Calculated properties

## 2H-tungsten disulfide (P63/mmc), silicon at the sulfur position (SiS)
DD-RSH-CAM results
distance from the Si atom to its nearest neighbour, W (charge 0): 2.41 Å
displacement of the Si atom from the lattice site (charge 0): 0.05 Å
distance from the Si atom to its nearest neighbour, W (charge -2): 2.53 Å
displacement of the Si atom from the lattice site (charge -2): 0.22 Å